Computed values

| crystal | space group | case | method | remark | result |
|---|---|---|---|---|---|
| GaInO₄Zn | P2/m | (Mg_Zn + Sn_Ga) complex, Ga and Zn ordered in rows, charge +1, atom: Sn with 5 O at 1.97 to 2.12 Å, part of the defect | PBEsol ΔSCF on r²SCAN geometries | such values missed their lab check, which had only other elements | Sn 3d binding energy minus that of tin substituting for gallium in charge state +1 0.01 eV |
| (101)-oriented α-cristobalite SiO₂ with a single-silanol surface concentration of 4.9 × 10¹⁴ cm⁻² | - | N atom (in C4H12N2Si; bonded to 2 C and Si; accepting an H bond from O) of the adsorbed product of the step O-SiH(NMe2)2* + H → O-Si(NMe2)2* + H2 (earlier: SiH(NMe2)3 binds at O-H and loses NMe2 as HNMe2), coverage 0.61 × 10¹⁴ cm⁻² | r²SCAN on r²SCAN+rVV10 geometries | the product may have lower forms | ground-state partial charge on N from Bader analysis -1.50 e; Bader atomic charge q(N) in the core-hole final state, hole charge counted -1.32 e; ΔN_Bader of the adsorbate (core-hole state minus ground state, overestimates charge transfer) 0.13 |
| Ti5 cluster on Mo(110) | - | before reaction with the surface | PBEsol | the same calculation in r2SCAN+rVV10 missed its lab check | energy of the heaped or upright form less the flat-lying form 1.72 eV |
| (100)-oriented Si slab with a 2×1 reconstruction and every dimer atom singly terminated by Br | - | one impact of a neutral 15 eV Ar atom, incident along the normal, aimed at a point 0.1 Å from the highest atom, which is Br, on a line that passes 0.10 Å from Br 2.1 Å above the top and 0.70 Å from Si at the top, slab at 0 K | r²SCAN molecular dynamics | not checked against measurements; one trajectory, not a mean | kinetic energy of the scattered Ar 2.92 eV; fraction of incident energy retained by the reflected Ar 19.5 %; polar emission angle of reflected argon, measured from the target normal 11 degrees; deflection angle of the reflected Ar from its incoming direction 169 degrees |
| the reaction cyclo[C(C(C)(CH3))CCC(CH)CHCH]* + O* → cyclo[C(C(C)(CH3))CCC(C)CHCH]* + OH* on Ru(0001) | - | - | harmonic transition-state theory on rev-vdW-DF2 | this method missed its lab check on barriers | base-10 logarithm of the per-site forward rate constant in s⁻¹ at 200 °C and unit coverages -3.7; base-10 logarithm of the per-site forward rate constant in s⁻¹ at 300 °C and unit coverages -0.6; base-10 logarithm of the per-site forward rate constant in s⁻¹ at 400 °C and unit coverages 1.5; log10 of the reverse rate constant in s⁻¹ at 300 °C, per site at unit coverages 4.6 |
| β-Si3N4(0001) with 6.0 NH2 and 6.0 NH per nm² | - | band of the antisymmetric deformation of SiH3 bonded to N (2 modes per cell) at the reacting site after the step N-H* + SiH3(NiPr2) → N-SiH3* + HNiPr2, 1.5 nm² cell | r²SCAN+rVV10 | not checked against measurements; the product may have lower forms | out-of-plane IR intensity per cell 48 km/mol |
| glassy Ga₂O₃ | - | O atom (bonded to 3 Ga; 3.41 Å from the defect) at interstitial H (charge -1; as H on metal; nearest metals Ga at 1.6 Å, Ga at 2.2 Å, Ga at 2.5 Å, Ga at 2.6 Å and Ga at 3.2 Å) | r2SCAN | such values missed their lab check; a learned potential made the glass; usually not the lowest form at this charge; includes a lasting rearrangement of the glass | NQCC C_Q for ¹⁷O 5.66 MHz; quadrupolar asymmetry parameter ηQ 0.55 |
| a 5-atom In cluster on bare monoclinic HfO2(-111) | - | unreacted with the surface | PBEsol | the same calculation in r2SCAN+rVV10 missed its lab check; a larger cell may hold a lower, longer shape; the flat form isn't level | energy of the heaped or upright form less the flat-lying form 0.36 eV |
| O vacancy capturing one H in amorphous Ga-Zn-O (Ga:Zn = 1:2) | - | EF = EC, with ½O₂ and ½H₂ as reference states | r2SCAN | a learned potential made the glass; not checked against measurements | root-mean-square deviation of the formation energy from its site average, charge +1 0.31 eV |